Computed values

Lu5ZrMnCo9Si2 (P3m1), bands: pbesol
functional: PBEsol+Gutzwiller
quasiparticle mass renormalisation m*/m_DFT within the Gutzwiller approximation (GA): 1.16
T-linear electronic heat capacity coefficient per formula unit within the Gutzwiller approximation (GA): 47.3 mJ/(mol K²)
r.m.s. on-site magnetic moment per Cartesian component at the largest-moment site (Gutzwiller method): 2.00 μB

Ag2Cu2O2(SeO3) (P-1)
functional: r²SCAN+rVV10
crystal density: 6.34 g/cm3
decomposition energy ΔEd (compound minus competing phases): 55 meV/atom
E_coh per atom: 3.78 eV/atom

NaSnTe (P-3m1)
functional: optB86b-vdW
magnetic moment: 0.00 μ_B/atom

Mo4O5 (I41/amd), (112) surface
functional: r²SCAN
surface energy per unit area: 1.47 J/m^2